Computed values

Compound  Symmetry  System  Theory  Remark  Result
w-AlN  -  Mg_Al–Y_Al pair, lowest-energy configuration for each charge state  HSEsol  not checked against measurements  (+1/0) charge transition level above the VBM 0.06 eV; d(E_T − E_V)/dp, +1/0 level -3 meV/GPa; pressure dependence of the (+1/0) level depth below E_C, d(E_C − E_T)/dP 45 meV/GPa
monoclinic HfO2  P21/c  W on Hf's site next to a vacancy of O, on the O site with 4 Hf neighbours at a mean 2.20 Å, net spin 2 μB at charge 0 and 3 μB at charge -1, in a metastable form at charge -1  DD-r²SCAN  -  (0/-1) charge transition level above the VBM 5.71 eV; (0/-1) charge transition level below the CBM 0.87 eV
B1 MgO  -  Va_Mg center, net spin moment: 1 μB for charge -1, 0 μB for charge -2  HSE06  -  (-1/-2) charge transition level above the VBM 1.06 eV; (-1/-2) charge transition level below the CBM 5.48 eV
alpha-Al2O3  -  N_O–Va_O pair, net spin moment: 0 μB for charge +3, 1 μB for charge +2, metastable defect configuration for charge +2  r²SCAN  it has rearranged away from the named sites; this method missed its lab check  (+3/+2) charge transition level above the VBM 0.22 eV; (+3/+2) charge transition level below the CBM 6.93 eV
4H-SiC  -  C_Si–Sc_Si pair, lowest-energy configuration for each charge state  r²SCAN  its two charges lie on unlike sites or axes; not checked against measurements  (0/-1) charge transition level above the VBM 0.94 eV; d(E_T − E_V)/dp, 0/-1 level -28 meV/GPa; pressure dependence of the (0/-1) level depth below E_C, d(E_C − E_T)/dP 30 meV/GPa
C  Fd-3m  O on C's site, net spin 0 μB at charge +2 and 1 μB at charge +1  HSE06  -  (+2/+1) charge transition level above the VBM 0.33 eV; (+2/+1) charge transition level below the CBM 4.96 eV
ceria (CeO2)  Fm-3m  interstitial Fe  HSE06  a lower state may be missing; less sure for a partly filled d or f shell; r2SCAN misplaces the host's 4f levels; a charge may not be stable; the host's gap may be too narrow; this method missed its lab check  (+5/+4) charge transition level above the VBM 0.57 eV; (+5/+4) charge transition level below the CBM 3.06 eV; (+4/+3) charge transition level above the VBM 0.67 eV; (+4/+3) charge transition level below the CBM 2.95 eV
alpha-GaN  -  O_N–H_i pair, net spin moment: 1 μB for charge +1, 0 μB for charge 0, metastable defect configuration for charge 0  HSE06  one charge is never the lowest (negative U); the pair isn't bound at some charges  (+1/0) charge transition level above the VBM 2.98 eV; (+1/0) charge transition level below the CBM 0.23 eV
InAl3As4  P-43m  Br on As's site, an ordered alloy  DD-RSH-CAM  -  (+2/0) charge transition level above the VBM 1.54 eV; (+2/0) charge transition level below the CBM 0.72 eV
ordered Mg0.75Cd0.25Te  P-43m  Sb_Cd center, atomically ordered alloy  r²SCAN+rVV10 with HSE06 band edges  spin-orbit coupling matters here, and is left out; the host's gap may be too narrow  (+1/0) charge transition level above the VBM 1.69 eV; (+1/0) charge transition level below the CBM 1.07 eV; (0/-1) charge transition level above the VBM 2.22 eV; (0/-1) charge transition level below the CBM 0.54 eV
interstitial W solute atom in hydrogen-containing amorphous silicon nitride (SiN:H, 20% H)  -  averaged over the lowest-energy site in each cell  r²SCAN  not checked against measurements; the glass is a bond-switching model  (+2/+1) charge transition level above the VBM 0.63 eV; (+1/0) charge transition level above the VBM 1.58 eV
ordered In0.5Al0.5P  P-4m2  S_P center  HSE06  a charge may not be stable; this method missed its lab check  (+1/-1) charge transition level above the VBM 2.17 eV; (+1/-1) charge transition level below the CBM 0.09 eV
ZnInGaO4  R3m  Ti_i center  HSE06  a lower state may be missing; less sure for a partly filled d or f shell; the host's gap may be too narrow; the guest may have taken a host atom's site; this method missed its lab check  (+4/+3) charge transition level above the VBM 2.50 eV
Zn4SeS3  P-43m  interstitial Mn, an ordered alloy  r²SCAN with HSE06 band edges  a lower state may be missing; less sure for a partly filled d or f shell; the host's gap may be too narrow  (+2/+1) charge transition level above the VBM 1.96 eV; (+2/+1) charge transition level below the CBM 1.07 eV
β-Si3N4  P63/m  Ti_Si–Va_N pair, on N bonded to 3 Si at 1.74 Å on average, magnetization 1 μB per cell at charge -2 and 2 μB per cell at charge -3  HSE06  the spin is unsure  (-2/-3) charge transition level above the VBM 5.54 eV; (-2/-3) charge transition level below the CBM 0.23 eV
chromium adatom on free-standing single-layer 1T-HfS2  -  -  r²SCAN+rVV10  such values missed their lab check  (+2/+1) charge transition level above the VBM 0.13 eV; (+2/+1) charge transition level below the CBM 1.49 eV; charge-state transition energy E(+2/+1) on the absolute vacuum scale -6.58 eV; (+1/0) charge transition level above the VBM 1.34 eV; (+1/0) charge transition level below the CBM 0.29 eV; charge-state transition energy E(+1/0) on the absolute vacuum scale -5.37 eV
single Ir atom inserted into an amorphous SiCN:H network with 21 at.% H  -  averaged over the lowest-energy site in each cell  r²SCAN  not checked against measurements; the glass is a bond-switching model; the guest binds to a flaw of the glass in some cells; a charge between them is left out, as it didn't stay on the guest  (+1/-1) charge transition level above the VBM 1.62 eV
alpha-Bi2Se3  -  Pt_i center  DD-RSH-CAM  a lower state may be missing; spin-orbit coupling matters here, and is left out; less sure for a partly filled d or f shell; this method missed its lab check  (+2/0) charge transition level above the VBM 0.35 eV; (+2/0) charge transition level below the CBM 0.40 eV
A-La2O3  -  C_O center, net spin moment: 1 μB for charge +5, 0 μB for charge +4, metastable defect configuration for charge +4  DD-r²SCAN  one charge is never the lowest (negative U); an unsure charge correction  (+5/+4) charge transition level above the VBM 3.01 eV; (+5/+4) charge transition level below the CBM 3.02 eV
Mo interstitial in a-Hf2Si2O5N2  -  averaged over the lowest-energy site in each cell  r²SCAN+rVV10 on r²SCAN geometries  not checked against measurements; a learned potential made the glass  (+5/+4) charge transition level above the VBM 0.17 eV; (+4/+3) charge transition level above the VBM 0.55 eV; (+3/+2) charge transition level above the VBM 1.49 eV; (+2/0) charge transition level above the VBM 2.24 eV
GaAlSb2  P-4m2  interstitial Cu, an ordered alloy  DD-RSH-CAM  a lower state may be missing; spin-orbit coupling matters here, and is left out; a less sure level; not converged with the cell's size; less sure for a partly filled d or f shell; this method missed its lab check  (+1/0) charge transition level above the VBM 1.10 eV; (+1/0) charge transition level below the CBM 0.06 eV
2H-MoSe2  -  Sr_Mo center  G0W0@r²SCAN + r²SCAN+rVV10 relaxation energies  not converged with the cell's size; not checked against measurements  (0/-1) charge transition level above the VBM 0.11 eV
zincblende GaP  F-43m  K_Ga center  HSE06  -  (-1/-2) charge transition level above the VBM 1.20 eV; (-1/-2) charge transition level below the CBM 1.06 eV
ordered In0.125Al0.875N  Cm  Li_In center, atomically ordered alloy  r²SCAN with HSE06 band edges + a polaron self-interaction correction  an unsure finite-size correction; the host's gap may be too narrow  (-1/-2) charge transition level above the VBM 2.12 eV; (-1/-2) charge transition level below the CBM 2.41 eV